Calculated properties

* Pt7Sn3 (C2/m), (100) surface, 22.8 Å film: DFT (PBEsol) work function 4.51 eV
* Pt2CuAl (No. 123), Rh_{Cu} defect, 1/8 substitution: optB88-vdW density of states within about 0.4 eV of the Fermi level 0.349 states/eV per atom
* WInO4(0 1 0) (No. 65), thickness t = 14.1 Å: HSEsol calculated band gap 0.00 eV
* Pt2Al3 (No. 164), Si_{Pt} defect, 1/18 substitution: hybrid DFT (HSE06) density of states within about 0.4 eV of the Fermi level 0.140 states/eV per atom
* IrGaGe2 (Cmcm): DFT (PBEsol) bulk modulus 141 GPa
* Sr4HgPb2(0001) (No. 166), thickness t = 9.2 Å: HSE06+BSE binding energy of the lowest direct exciton 0.176 eV, energy of the lowest bright exciton 0.597 eV
* Ba2ThCu2S5(0 1 0) (No. 12), thickness t = 6.1 Å: hybrid DFT (HSE06) surface energy 0.85 J/m2
* thallium(I) metaphosphate(0 0 1) (No. 14), thickness t = 18.1 Å: r²SCAN+rVV10 ionization energy 6.88 eV
* Na3Ag2AuC6 (No. 12): hybrid DFT (HSE06) (remark: doubtful: two programs disagree under PBEsol) mean distance from Au to its 2 nearest neighbours 1.990 Å
* Au2Al(0 0 1) (No. 62), thickness t = 17.7 Å: MS-B86bl work function 4.83 eV
* triclinic IrBiO₄ (P1̄), neutral Ir antisite on the Bi site, relative to the pure elements, supercell of 36 atoms: r²SCAN+SOC (remark: doubtful: it includes the strain energy of another functional's geometry) defect formation energy 2.56 eV
* Ta2Mo3(1 1 0) (No. 123), thickness t = 6.7 Å: DFT-LDA calculated band gap 0.00 eV
* CoPTe(0 1 0) (No. 29), thickness t = 11.6 Å: TM (remark: doubtful: it includes the strain energy of another functional's geometry) surface energy 0.97 J/m2
* SrScCuSSe2 (No. 63): PET-MAD-S 1.6 (machine-learned potential) (remark: without LO-TO splitting) top optical phonon 281 cm-1
* Ca3Lu4O9 (No. 146), S_{O} defect (site 3 of 3), 11.1% S substitution: hybrid DFT (HSE06) calculated widest gap near the Fermi level 4.779 eV, calculated gap between filled and empty levels 4.779 eV
* Ba3CuIn(0 1 0) (No. 12), thickness t = 8.6 Å: DFT (PBEsol) density of states within about 0.2 eV of the Fermi level 1.150 states/eV per atom
* Ta3WCo6 (No. 1): EAM (force field) (remark: doubtful: it relaxed to a cell whose proportions differ from the given one's by over 8%) bulk modulus 205 GPa
* Nb2IrSi2(1 0 0) (No. 127), thickness t = 9.2 Å: DFT (PBEsol) density of states within about 0.2 eV of the Fermi level 0.667 states/eV per atom
* Pd6Cu6In2Sn (No. 12): DFT (r2SCAN) energy of formation -0.26 eV/atom
* CaPt2In7 (No. 69), Zn_{In} defect (12-fold site), 1/21 substitution: PET-OMat-S (machine-learned potential) substitution energy 0.20 eV
* TiFe2Rh, (110)-oriented slab, t ≈ 8 Å, outermost Fe atoms replaced with Mn: DFT (PBEsol) (remark: doubtful) mean distance to the nearest neighbour 2.501 Å, height between the outermost atoms 6.486 Å, distance from a replaced site to the nearest atom of the rest of the film 2.491 Å
* ZrInSn(0 0 1) (No. 63), thickness t = 8.3 Å: DFT (r2SCAN) density of states within about 0.2 eV of the Fermi level 0.678 states/eV per atom
* Sc2GaAlO6 (R-3): WC calculated band gap 4.68 eV
* Hf2TiNbSi8 (No. 6), Ta_{Hf} defect (site 1 of 2), 1/4 substitution: HSEsol density of states within about 0.4 eV of the Fermi level 0.294 states/eV per atom
* Rb3KSn2I12 (No. 1): DFT (r2SCAN) volume 44.1 Å³/atom
* Cu2SnBi(10-10) (No. 164), thickness t = 11.0 Å: SOGGA work function 4.16 eV
* MgZn4Se5 (I-4), (100) surface, 18.0 Å film: DFT (PBEsol) electron affinity 4.62 eV
* Mg5PdAl (No. 123), Sn_{Mg} defect (14-fold site), 1/20 substitution: DFT (r2SCAN) density of states within about 0.4 eV of the Fermi level 0.321 states/eV per atom
* MgCdZn2Se3S (No. 8): DFT (PBEsol) hole mass (harmonic mean over directions) 0.339 m_e, energy of mixing from MgCdZn2S4 and MgCdZn2Se4 in the R3m structure -6.491 meV/atom
* Ta4Ir (No. 87): vdW-DF2 density of states within about 0.2 eV of the Fermi level 0.602 states/eV per atom
* MnAu3 (P63/mmc), (0001) surface, 7.0 Å film: hybrid DFT (HSE06) (remark: not the ground state) net moment 1.19 μB/atom
* Sc2ZrPd (P4/mmm), (110) surface, 11.6 Å film: DFT (r2SCAN) mean distance to the nearest neighbour 2.845 Å, distance between the film's outermost nuclei 9.242 Å, shortest distance between two atoms 2.725 Å